Calculated properties

Within r²SCAN, Pt2MnAl (P4/mmm) is found to have a r2SCAN saturation magnetization μ_0M_s of 0.00 T.
Within HSE, KBaSeF (P4/nmm) is found to have a theoretical minimum direct band gap of 3.31 eV and a mass per unit volume of 4.12 g/cm³.
Within r²SCAN, Li₃CrH₂O₂ (I4/mmm) is found to have a largest site-resolved magnetic moment of 2.12 μ_B, a saturation magnetization of 0.00 T and an energy advantage of parallel spin alignment over the best alternative arrangement of -163 meV per magnetic atom.
SiB₂O₅ (Cc) was studied in HSE, where its theoretical minimum direct band gap equals 7.46 eV.
Within GGA-PBE, LiBH₄ (lithium tetrahydridoborate) (Cc) is found to have a mass per unit volume of 0.71 g/cm³, an E_compound − E_competing phases of 12 meV per atom and a cohesive energy per atom of 3.15 eV per atom. As measured, LiBH4 (phase not stated) has a density of 0.66 g/cm³ (298 K, orthorhombic).
Within r2SCAN+rVV10, Ca₄Sb₂Te (I-42d) is found to have a formation energy from the elements of -1.44 eV per atom.
Na₃LiGe₂O₆ (C2/m) was studied in the RPA on the volume (on PBEsol's orbitals), where its V0 (RPA) equals 9.86 Å^3/atom.
Within r²SCAN, GdSc₃(BO₃)₄ (R32) is found to have a volume of 10.9 Å^3/atom.
Within r2SCAN+U+V, K₃FeBrF₅ (P4/m) (element: Fe) is found to have an average Hubbard interaction ⟨U⟩ by the linear-response (LR) method at the r2SCAN level of 3.98 eV and an average metal–ligand intersite Hubbard V from linear response (r2SCAN) of 0.75 eV.
NaLiSiO₃ (Pna2₁) was studied in r²SCAN, where its magnetic moment per atom equals 0.00 μB/atom.
LuYCl₆ (R3) was studied in r2SCAN0, where its theoretical minimum direct band gap equals 7.66 eV and its mass per unit volume equals 3.17 g/cm³.
Within r²SCAN, PaPt₂Ga (P6₃/mmc) is found to have a volume of 18.9 Å^3/atom.